We ran hybrid DFT (HSE06) on oxygen vacancy in amorphous mixed In–Ga oxide, metal ratio In:Ga = 2:1 (averaged over 4 sites whose O site has 1 In and 2 Ga neighbours) (remark: a learned potential made the glass; not checked against measurements; the RPA puts such levels lower in energy; leaves out sites that trap nothing; some of its traps are shallow in r2SCAN, and may ionise in a larger cell) and found that its transition level below conduction band (+2/0) is -0.76 eV and its transition level below conduction band (+2/0, with both charges kept at one site) is -0.55 eV.